Formula & Case & Method & Remark & Isotropic static electronic polarizability [Å³] \\
\hline
gaseous SiF3(iPr-amd) & name: (N,N'-diisopropylacetamidinato)trifluorosilane & ωB97M-V without VV10//ωB97X-D3(BJ) & not checked against measurements & 20.2 \\
gaseous MnCp(CO)2(N2) & name: dicarbonyl(cyclopentadienyl)(dinitrogen)manganese & ωB97M-V without VV10//ωB97X-D3(BJ) & not checked against measurements & 18.2 \\
gaseous YCl2(NEt2) & name: dichloro(diethylamido)yttrium & ωB97M-V without VV10//ωB97X-D3(BJ) & not checked against measurements & 18.5 \\